Simulation summary

Task: estimate the r²SCAN+rVV10//rev-vdW-DF2 result for the elementary step MoF5* + SiI3* → MoF4* + SiFI3* on Si-terminated tetragonal MoSi2(112) (remark: the same calculation in rev-vdW-DF2 missed its lab check; only an estimate, as no saddle converged).
Answer: E_act vs. separately adsorbed reactants 3.26 eV

Q: What does r²SCAN+rVV10//rev-vdW-DF2 give for the surface reaction Rh(CH2CHCH2)3* + O* ⟶ Rh(CH2CHCH2)2* + CH2CHCH2O* on the Rh(111) slab (remark: the same calculation in rev-vdW-DF2 missed its lab check; a lower path, on which other bonds change too, may exist; only an estimate, as no saddle converged; the slab's lower magnetic state isn't used)?
A: The E_act vs. separately adsorbed reactants is 0.22 eV.